Simulation summary

formula, system, functional, remark, vertical level above valence band of Ge (charge -1 to -2) [eV], relaxation energy after the vertical transition (charge -1 to -2) [eV], vertical level above valence band of Ge (charge -2 to -1) [eV], relaxation energy after the vertical transition (charge -2 to -1) [eV], mass-weighted displacement ΔQ between the charge states (-1/-2) [amu^½ Å]
a Ge vacancy near the interface of SiO2 on Ge(001), "4.9 Å into the Ge from interface 1, at a site bonded to 4 Ge", HSE06, one site in one model; not converged with the cell's size; this method missed its lab check, 0.51, 0.23, 0.12, 0.16, 5.6